Simulation summary

[DFT (LDA)] Co (cobalt) (No. 227): lowest optical phonon at the zone centre (negative if imaginary) = 67.81 cm⁻¹
[DFT-PBEsol] CaH12O6Br2 (P321), -0.5% uniaxial strain along [0001]: lowest optical phonon at the zone centre (negative if imaginary) = 62.91 cm⁻¹, mean electronic relative permittivity = 2.753, long-wavelength refractive index (mean over directions) = 1.659, birefringence (extraordinary less ordinary index) = -0.051
[LAK] lonsdaleite silicon, (10-10) biaxial strain, ε = +1%: lowest optical phonon at the zone centre (negative if imaginary) = 138.6 cm⁻¹
[vdW-DF2] Ru-Cu-Al compound RuCuAl (No. 216): lowest optical phonon at the zone centre (negative if imaginary) = 180.9 cm⁻¹
[DFT-PBE] ordered Mg0.5Zn0.5Se (No. 156), uniaxially strained by +1% along [1-100]: lowest optical phonon at the zone centre (negative if imaginary) = 52.47 cm⁻¹, mean electronic relative permittivity = 5.877, long-wavelength refractive index (mean over directions) = 2.424
[DFT-PBEsol] GeSi7 (R3m), on the lattice of SnSi7: lowest optical phonon at the zone centre (negative if imaginary) = 78.29 cm⁻¹
[SevenNet-0 (machine-learned potential)] cubic double perovskite barium ferromolybdate: lowest optical phonon at the zone centre (negative if imaginary) = 89.97 cm⁻¹
[PET-MAD-S 1.6 (machine-learned potential)] Hf-Ta compound HfTa2 (No. 227), in the unit cell of HfV2: lowest optical phonon at the zone centre (negative if imaginary) = 93.43 cm⁻¹
[PET-OMAD-S (machine-learned potential)] Si7Ge3Sn4 (No. 160): lowest optical phonon at the zone centre (negative if imaginary) = 19.17 cm⁻¹
[rigid-ion Morse (force field)] ilmenite-type magnesium metasilicate, uniaxially strained by -2% along [0001]: lowest optical phonon at the zone centre (negative if imaginary) = 205.3 cm⁻¹
[PET-OMat-S+D3(BJ) (machine-learned potential)] GaB3N2P2 (No. 44): lowest optical phonon at the zone centre (negative if imaginary) = 22.19 cm⁻¹
[DFT (r2SCAN)] B2 ruthenium monosilicide, +3% biaxial (110) strain at constant perpendicular cell length: lowest optical phonon at the zone centre (negative if imaginary) = 142.9 cm⁻¹
[PET-OMat-S (machine-learned potential)] Pd-In-Sn compound PdInSn (No. 156): lowest optical phonon at the zone centre (negative if imaginary) = 67.42 cm⁻¹
[DFT-PBE] Ru-Al compound RuAl2 (No. 139), uniaxially strained by -1% along [100]: lowest optical phonon at the zone centre (negative if imaginary) = 245.6 cm⁻¹
[optB88-vdW] 1T-hafnium diselenide (No. 164): lowest optical phonon at the zone centre (negative if imaginary) = 92.22 cm⁻¹
[PET-OMAD-S (machine-learned potential)] Mg2CdPI2Cl (P4/mmm): lowest optical phonon at the zone centre (negative if imaginary) = -87.71 cm⁻¹
[PET-OMat-S (machine-learned potential)] rhenium molybdenum oxide ReMoO6 (No. 123): lowest optical phonon at the zone centre (negative if imaginary) = -78.94 cm⁻¹
[PET-OMat-S (machine-learned potential)] PbHfO2S (P4/mmm), at 6 GPa: lowest optical phonon at the zone centre (negative if imaginary) = -173.0 cm⁻¹
[PET-OMat-S (machine-learned potential)] Mg-Y-Au-Cd compound MgYAuCd (No. 216): lowest optical phonon at the zone centre (negative if imaginary) = 65.42 cm⁻¹
[PET-OMat-S (machine-learned potential)] LiAgB2C2 (No. 164): lowest optical phonon at the zone centre (negative if imaginary) = -71.77 cm⁻¹
[MACE-MPA-0 (machine-learned potential)] AuPO2 (No. 166): lowest optical phonon at the zone centre (negative if imaginary) = -330.8 cm⁻¹
[EAM (force field)] Pt-Cu-Al compound PtCu3Al4 (No. 123) (remark: doubtful: it relaxed to a cell whose proportions differ from the given one's by over 8%): lowest optical phonon at the zone centre (negative if imaginary) = 65.32 cm⁻¹
[DFT-PBE] NbS2 (niobium disulphide), nanosheet: lowest optical phonon at the zone centre (negative if imaginary) = 203.9 cm⁻¹
[DFT-PBEsol] barium lead hafnium oxide Ba2PbHfO6 (No. 225): lowest optical phonon at the zone centre (negative if imaginary) = -98.28 cm⁻¹